First-principles data

rVV10 predicts that orthorhombic yttrium orthoferrite (Pnma) (remark: in its own antiferromagnetic order) has a magnetic moment of 0.00 Bohr magnetons per atom.

B3LYP predicts that BiMg₂VO₆ (Pnma) has a formation enthalpy of -2.52 eV atom⁻¹.